Compound & Symmetry & Case & Theory & Remark & Result & experimental value \\
\hline
ErOF & Pnma & - & r2SCAN & 4f moments left out & total magnetic moment per atom 0.00 μB/atom & - \\
Ba₃Hf₂O₆(O₂) & C2/m, no. 12 & - & HSE06 & - & total magnetic moment per atom 0.00 μB/atom & - \\
CoFe₄Te₄ & I4, no. 79 & - & r2SCAN & - & modulus of elasticity in shear 23 GPa; modulus of elasticity 61 GPa & - \\
Re₃TcC₂ & Pmn2₁, no. 31 & - & PBEsol & - & B0 416 GPa & - \\
Al3SbBr6 & P63 & - & r2SCAN+rVV10 & - & heat of formation -0.99 eV/atom & - \\
Na₇GdBe₈AlO₄(AsO₄)₇ & C2, no. 5 & - & r2SCAN & - & theoretical VBM–CBM gap 3.91 eV & - \\
LuNi & I41/amd & - & r2SCAN, harmonic & - & r2SCAN-calculated lowest optical vibrational frequency at Γ (minus sign for imaginary modes) 64 1/cm; ω_max(Γ) (r2SCAN, no LO-TO splitting) 217 1/cm; r2SCAN minimum phonon frequency ω_min over cell-doubling modes (< 0 if imaginary) 30 1/cm; largest-magnitude imaginary frequency in the r2SCAN phonon spectrum (shown as negative, 0 if none) 0 1/cm; r²SCAN maximum phonon frequency ω_max 223 1/cm; average phonon frequency (r2SCAN) 120 1/cm & - \\
Hf₁₀CuC₈S₄(001) surface & P2/m, no. 10 & slab: large & the study of adsorption in BEEF-vdW (on RPBE's structures) & - & BEEF-vdW ensemble uncertainty in the F adsorption energy 0.23 eV & - \\
Al₁₃AsP₁₀S₃ & P3, no. 143 & silicon dopant on a phosphorus site & the study of a defect (r2SCAN+rVV10, against HSE06's band edges, with one trapped carrier's self-interaction removed) & - & E_f(defect) at EF = (EV + EC)/2 for the most favorable chemical potentials 0.84 eV & - \\
rutile MgF2 & P42/mnm & - & r2SCAN+rVV10 & - & B0 108 GPa & bulk modulus 101.9 GPa (adiabatic) \\
Cs₃AuO & Pnma, no. 62 & - & r2SCAN & - & heat of formation -0.79 eV/atom & - \\
ordered SiSe₀.₅S₁.₅ & C2/c, no. 15 & - & r2SCAN & - & volume 25.1 Å^3/atom & - \\
Zr₂NTe₂ & P3̄m1, no. 164 & - & r2SCAN & - & total magnetic moment per atom 0.00 μB/atom & - \\
AgZn2AlTe4 & I-42m & - & r2SCAN & - & ρ 5.43 g/cm³; decomposition energy ΔEd (compound minus competing phases) 5 meV per atom; crystal binding energy relative to isolated atoms 2.81 eV/atom & - \\
Sr₂PtGe₃ & Pmm2, no. 25 & - & r2SCAN & - & ρ 6.58 g/cm³; decomposition energy ΔEd (compound minus competing phases) 30 meV per atom; crystal binding energy relative to isolated atoms 4.28 eV/atom; total DOS at the Fermi energy 0.34 per eV per atom & - \\
LaAlN₂ & Pnma, no. 62 & - & r2SCAN & - & modulus of elasticity in shear 53 GPa; modulus of elasticity 139 GPa & - \\